Computed values

| Compound | Space group | Case | Theory | Remark | Result | experiment |
|---|---|---|---|---|---|---|
| AlO$_{3}$Sc | #194 | - | r²SCAN | - | shear modulus 112 GPa; Young's modulus 285 GPa | AlO3Sc (perovskite, Pnma): shear modulus 140 GPa (isotropic aggregate value) |
| R-phase BiFeO$_{3}$ | - | - | r2SCAN+U | - | lowest optical vibration at Γ 80 cm⁻¹ | - |
| Fe$_{2}$O$_{4}$Pb | #62 | - | r2SCAN+U | - | density 7.79 g/cm³; energy above competing phases 104 meV/atom | - |
| La$_{4}$Nb$_{4}$O$_{27}$W$_{5}$ | #123 | - | r²SCAN | - | density 6.92 g/cm³; energy above competing phases 65 meV/atom; cohesive energy 6.81 eV/atom; states at Fermi level 0.18 per eV per atom | - |
| BaTe$_{3}$Th | #62 | temperature: 300 | Boltzmann equation in PET-MAD, on a structure that the potential relaxed and DFT didn't | - | share of the lattice thermal conductivity that is tunnelling between modes at 300 K by the Boltzmann equation in a learned potential 13.00 %; share of the heat-carrying phonons' scattering that is by four-phonon collisions at 300 K by the Boltzmann equation in a learned potential 14.0 %; free path beyond which half of the heat is carried at 300 K by the Boltzmann equation in a learned potential 8.9 nm; lattice thermal conductivity along a at 300 K by the Boltzmann equation in a learned potential 0.45 W/(m K); lattice thermal conductivity along b at 300 K by the Boltzmann equation in a learned potential 1.22 W/(m K); lattice thermal conductivity along c at 300 K by the Boltzmann equation in a learned potential 0.43 W/(m K) | - |
| BaHo$_{2}$O$_{5}$Pt | #62 | - | r²SCAN | - | shear modulus 57.6 GPa; Young's modulus 149 GPa | - |
| O$_{2}$PbPd | #74 | gap: HSE06, wavelength: 248, period: 100, width: 30, height: 150 | an index that was given by hand | with an index that was given by hand | wire-grid extinction ratio at 248 nm 59.5 dB; wire-grid transmittance at 248 nm 41 %; film's refractive index n at 248 nm 2.77; film's extinction coefficient k at 248 nm 1.63 | - |
| Ac$_{2}$OSn | #129 | - | r2SCAN+rVV10 | - | formation energy -2.03 eV per atom | - |
| O$_{2}$Si | #6 | - | r2SCAN, of the electrons alone, at long wavelengths | - | birefringence 0.002; refractive index 1.461 | O2Si (quartz, P3121): size of the birefringence 0.009 (approximate value), refractive index 1.5442 (at 589 nm, 293 K) |
| N$_{2}$Nd$_{3}$O | #71 | - | r²SCAN | - | formation energy -2.14 eV per atom | - |
| Si$_{2}$W | #21 | - | r²SCAN | - | bulk modulus 236 GPa | Si2W (I4/mmm): bulk modulus 222 GPa |
| AlLi$_{2}$ | #71 | - | r²SCAN | - | calculated band gap 0.00 eV | - |
| Bi$_{2}$F$_{4}$Te | #166 | - | r²SCAN | - | net magnetic moment 0.00 μB per atom | - |
| LiRuP | P4/nmm | - | linear response in r2SCAN | - | electron-phonon coupling λ in r2SCAN 0.23 | - |
| Cu$_{3}$O$_{9}$W$_{2}$ | #62 | - | r2SCAN+U | - | net magnetic moment 0.00 μB per atom | - |
| Lu$_{2}$O$_{12}$W$_{3}$ | #113 | - | r2SCANh | - | static dielectric constant 7.2 | - |